Simulation summary

| Formula | Space group | Case | Functional | Remark | Result |
|---|---|---|---|---|---|
| Cu2Ga2Se3S | C2 | under 4 GPa pressure | LDA | - | average volume per atom 19.4 Å³/atom |
| NaGaO2 | R-3m | (0001)-plane biaxial strain: +2% | r²SCAN | without LO-TO splitting | top zone-centre optical mode 559 cm^-1 |
| La2Ni2O3N | Fmmm | - | PBEsol | - | mean density of states in a window of roughly ±0.4 eV centred on EF 0.538 states/eV per atom; spin polarization near the Fermi level -8.11 %; isotropic shear modulus μ (Hill approximation) 84.27 GPa; aggregate Young's modulus Y (VRH) 217.0 GPa; ω_max(Γ) of the simulation cell 673.5 cm^-1; largest local magnetic moment (spin contribution) 0.176 Bohr magnetons |
| NaK2I3 | I4/mmm | - | PET-MAD-S 1.6 (machine-learned potential) | - | compression modulus 14 GPa |
| TiRu7 | Fmm2 | - | HSE06 | - | calculated band gap 0.00 eV |
| CsAuZrF6 | C2 | - | SCAN0 | - | calculated band gap 4.55 eV |
| AlB2N3 | Imm2 | at 20 GPa | DD-r2SCANH | - | calculated band gap 5.19 eV |
| TiSiO4 | F-43m | (001)-plane biaxial strain: -1.5% | PBEsol | without LO-TO splitting | top zone-centre optical mode 1082 cm^-1 |
| Fr3ScF6 | I4/m | - | r²SCAN | - | average volume per atom 23.2 Å³/atom |
| CsCl-type LaZn | Pm-3m | - | PBEsol+SOC | - | mean density of states in a window of roughly ±0.2 eV centred on EF 1.016 states/eV per atom; average Fermi velocity 4.197 10⁵ m/s |
| SrCd5Se6 | C2/m | - | PBEsol | doubtful: two programs disagree under PBEsol | electron band mass 0.31 m_e |
| CaFeO2 | P4/mmm | on the lattice of CaCuO2 | r²SCAN | - | mean nearest-neighbour distance 2.059 Å; average distance from the Fe site to its 4 nearest neighbors 1.916 Å |